First-principles data

the reaction CH3O* → HCHO* + H* on Si-terminated NbSi2(10-12) by harmonic transition-state theory on RPBE//rev-vdW-DF2 (remark: the surface itself rearranges) → log₁₀(k_−1/s⁻¹), reverse step, per site with θ = 1 for each reacting adsorbate, T = 300 °C 3.5
hydrogen–chromium neutral-atom pair in isolation, lowest-energy state found, classical scattering from the repulsive branch, as a function of c.m. collision energy by scalar-relativistic MP2 (remark: not checked against measurements; less sure, as one determinant describes the pair poorly) → diffusion cross-section Q⁽¹⁾ at E = 1000 eV 0.117 Å², diffusion cross-section Q⁽¹⁾ at E = 3000 eV 0.0322 Å²
gaseous FeCp(CO)2, name: dicarbonyl(cyclopentadienyl)iron by ωB97X-D3(BJ) → center-to-ligand d_min(Fe–C) 1.780 angstrom, max. central atom-ligand distance d(Fe-C) 2.144 angstrom, θ_C-Fe-C 95 degrees, ∠C–Fe–Cp 129 degrees
reduced-density amorphous InGaZnO4 (ρ = 5.53 g cm⁻³), Zn atom (neighbours O at 1.86, 1.90, 2.17 and 2.21 Å; nearest metal Zn at 2.75 Å; 2.64 Å from the defect) at an O vacancy holding one H (charge 0; as H on metal; the missing O was bonded to 1 In, 2 Ga and 1 Zn; nearest metals Ga at 1.8 Å, In at 2.5 Å, Ga at 2.6 Å, Zn at 2.6 Å and Zn at 3.3 Å) by LAK on r²SCAN geometries (remark: a learned potential made the glass; it may ionize in a larger cell; this form is never the stable one in HSE06) → Ns↑ − Ns↓ in the atom's PAW sphere 0.001 electrons, spin-up minus spin-down p occupancy of the atom's PAW sphere 0.015 electrons, local d spin magnetization in the PAW sphere 0.028 electrons
indium antimonide (InSb) (F-43m, cubic), Ga on In's site at the intrinsic stacking fault on (111), net charge 0 e by HSE06 on r²SCAN geometries (VASP) (remark: not checked against measurements) → E_seg at the site nearest the fault plane, negative for binding 0.018 eV, minimum segregation energy among sites near the fault, negative if attractive 0.006 eV
V_O defect in the interface region of a-ZrO2 on a-SiO2, 1.2 Å into the amorphous ZrO2 from interface 1, total charge +1, reaction: H in the O vacancy → the vacancy + H on a nearby anion by HISS + transition-state theory with a kT/h prefactor (remark: one path at one site in one model; an end point may not be fully relaxed; more than one step, with one saddle converged; not checked against measurements) → log10 kf (kf in s⁻¹, ZPE-corrected) at 125 °C -22.4, log10 kf (kf in s⁻¹, ZPE-corrected) at 400 °C -7.7
amorphous HfO2 with 6.7 OH groups/nm², surface Hf atom (bonded to 6 O, and to Cl of the adsorbate; 3.3 Å below the adsorbate-free surface's top heavy atom) beside intact adsorbed AlCl3, adsorption density 0.84 nm⁻² by r²SCAN ΔSCF on r²SCAN+rVV10 geometries (remark: its lab check passed, but had no case like this; one small patch, and a learned potential made the glass; a bond of the surface opens; less sure for a transition metal in a compound) → hafnium 4f7/2 core-electron binding energy shift (ΔCEBE) from the same level in the substrate 0.33 eV, initial-state contribution to the Hf 4f7/2 core-level shift relative to the substrate peak 0.30 eV, Hf 4f7/2 core-level shift from the substrate line (final-state part only) 0.03 eV
amorphous Si3N4 surface with 4.3 NH2 nm⁻² and 4.3 NH nm⁻², reaction N-H* + Ru(tmm)(CO)3 → N-Ru(CO)3(tmm·H)* (Ru(tmm)(CO)3 = tricarbonyl(trimethylenemethane)ruthenium) at a full inhibitor layer of 2,2,6,6-tetramethyl-3,5-heptanedione (enol) (bound by Hthd + NH2* → C11H19O2* + NH3; 1.7 per nm²), 10 Pa gas pressure, 1.16 nm² cell by transition-state theory on optB88-vdW//r²SCAN+rVV10 (remark: not checked against measurements; from a constrained structure, not a true saddle; its edge-sharing tetrahedra may be unusually reactive; one patch of a glass that a learned potential made; the slab has a lower form; with estimated vibrations) → base-10 logarithm of the unimolecular rate constant from the adsorbed state in s⁻¹ at 250 °C -28.8
α-cristobalite SiO2(101) with 4.9 single silanols per nm², band of the Si-O stretch of OH bonded to Si (mixed with the motion of the slab's own bonds; the higher in wavenumber of 2 such; one mode per cell) at the reacting site before the step O-Hf(C5H5)(NMe2)2* → O-HfH(C5H5)(NMe2)* + MeN=CH2 (earlier: HfCp(NMe2)3 binds at O-H and loses NMe2 as HNMe2), 1.6 nm² cell by PBEsol (remark: such values missed their lab check in r2SCAN+rVV10) → wave number (harmonic) 981 1/cm
an In vacancy with added 3 H near the interface of amorphous HfO2 on amorphous In3GaZn2O8, 3.2 Å into the amorphous In3GaZn2O8 from interface 1 by r2SCAN (remark: one site in one model; includes a wider rearrangement of the stack; not checked against measurements) → binding energy (positive if bound) relative to 3 separate atoms of interstitial H 6.3 Å into the amorphous In3GaZn2O8, Fermi level at the VBM of amorphous In3GaZn2O8 0.81 eV
initially bare monoclinic ZrO2(-111), after adsorbing 3.0 HF per nm², removal of one surface atom as ZrF4(g), 1.33 nm² cell by rev-vdW-DF2//r²SCAN+rVV10 (remark: not checked against measurements; a rebuilt layer, which a real surface needn't reach; an upper bound) → minimum removal energy over the sites sampled, any ligands coming from the surface 6.27 eV
N on O's site in amorphous In-Ga oxide (In:Ga = 1:5), at an O site originally bonded to Ga at 1.84 Å, Ga at 1.84 Å, Ga at 1.92 Å by HSE06 (relaxed in HSE06) (remark: a learned potential made the glass; not checked against measurements, and a related check on crystals missed; the RPA puts such levels lower in energy; one site in one model; includes a lasting rearrangement of the glass) → (+1/-1) thermodynamic transition level below the conduction band edge 1.07 eV
amorphous TiO2 with 4.1 OH/nm², tetraisopropoxohafnium adsorbed, surface cell area 1.46 nm² by transition-state theory on r²SCAN+rVV10 (remark: not checked against measurements; one patch of a glass that a learned potential made) → Arrhenius E_des for intact molecular desorption at 250 °C 2.90 eV, log10 of the frequency factor for molecular desorption in s⁻¹ at 250 °C 23.5, log10 of the molecular desorption rate constant in s⁻¹ at 150 °C -11.1, log10 of the molecular desorption rate constant in s⁻¹ at 250 °C -4.5, log10 of the molecular desorption rate constant in s⁻¹ at 350 °C 0.0, log10 of the molecular desorption rate constant in s⁻¹ at 450 °C 3.2
(001) facet of SnF4, reaction SnI* + 3 F* → Sn vacancy + SnF3I(g) at a top Sn atom (originally bonded to 6 F), 1.65 nm² supercell by rev-vdW-DF2//r²SCAN+rVV10 (remark: not checked against measurements) → desorption energy (E_des) of the etch product 3.21 eV
tantalum segregated at the Mo(001)∥TiN(001) coincidence interface, solute replacing the most open Mo atom, one per 0.79 nm², 8:9 surface-cell coincidence, 45° rotation, strain on TiN -0.7% and -0.7% by r2SCAN (remark: not checked against measurements; an idealized interface, with no sites tried inside the TiN) → solute segregation energy, referenced to a substitutional site in bulk Mo (negative values favour segregation) -0.36 eV
interstitial H near the interface of HfO2 on In-terminated InP(001), 1.5 Å into the InP from interface 2, the lower cation-terminated (001) face of InP against HfO2, bonded to 1 P at charge +1, bonded to 1 P at charge -1 by HISS (remark: one site in one model; a charge may be bound only by the small cell; the same calculation in HSE06 missed its lab check) → effective correlation energy U_eff at charge state 0 -0.41 eV